DFT results

Task: estimate the r2SCAN+SOC result for a nanosheet of TaMo3Se8 [Cm, No. 8] (1 ML).
Answer: work function φ 5.45 eV

Q: What does r2SCAN+D3(BJ)-ATM give for a (100)-oriented surface of ZrTa2C3 [P21/m, No. 11] (5.5 Å slab)?
A: The work function φ is 3.56 eV.

Q: What does DFT (PBE) give for Fe [Fm-3m] (remark: doubtful)?
A: The density of electronic states g(E) within roughly 0.2 eV on either side of the Fermi level is 1.606 states/eV per atom and the average Fermi velocity is 3.768 10⁵ m/s.

Task: estimate the DFT (PBEsol) result for a (11-20)-oriented surface of CuPt-type Ga2AsSb (4.2 Å slab).
Answer: mean nearest-neighbour distance 2.461 Å, z_max − z_min of the slab's atomic positions 2.905 Å and shortest interatomic distance d_min 2.405 Å

Q: What does DFT (PBEsol) give for a (110)-oriented surface of KF [Fm-3m, No. 225] (9.4 Å slab)?
A: The mean nearest-neighbour distance is 2.574 Å, the z_max − z_min of the slab's atomic positions is 7.335 Å and the shortest interatomic distance d_min is 2.549 Å.

Q: What does DFT-LDA give for a (010)-oriented surface of CsRbSiBrI5 [Imm2, No. 44] (11.9 Å slab)?
A: The valence band maximum below the vacuum level is 5.72 eV.

Task: estimate the vdW-DF result for a (010)-oriented surface of GeSnO4 [Cmmm, No. 65] (13.3 Å slab).
Answer: valence band maximum below the vacuum level 7.48 eV

Q: What does DFT-LDA give for ilmenite-type ZnTiO3?
A: The calculated width of the largest electronic gap close to EF is 2.969 eV and the calculated energy separation between the highest filled and lowest empty states is 2.969 eV.
Experimentally, ZnTiO3 (R-3) has a band gap of 3.1 eV.

Task: estimate the DFT-LDA result for a neutral missing molybdenum atom (site 2 of 2) in delta-MoN [P63mc, No. 186] (Mo-rich limit, 32-atom supercell) (remark: doubtful).
Answer: formation energy 1.61 eV

Task: estimate the PBE+D3(BJ) result for a tin substitutional on antimony in B2SbAs [P-4m2, No. 115] (1/8 substitution) (remark: doubtful: it includes the strain energy of another functional's geometry).
Answer: substitution energy E_sub 0.58 eV

Q: What does WC give for a neutral F interstitial in TaWS4 [P-6m2] (24-atom cell) (remark: doubtful)?
A: The density of electronic states g(E) within roughly 0.4 eV on either side of the Fermi level is 0.155 states/eV per atom.

Task: estimate the optB88-vdW result for a neutral missing sulfur atom (site 2 of 3) in HfZrS3Te [P3m1, No. 156] (24-atom supercell).
Answer: density of electronic states g(E) within roughly 0.4 eV on either side of the Fermi level 0.357 states/eV per atom